{"compound": "lithium strontium tantalum oxide Li₂SrTa₂O₇", "space_group": "I4/mmm", "system": "(001) biaxial strain, ε = +2.4%", "method": "DFT (PBE)", "strain perpendicular to the (001) plane [%]": -2.762}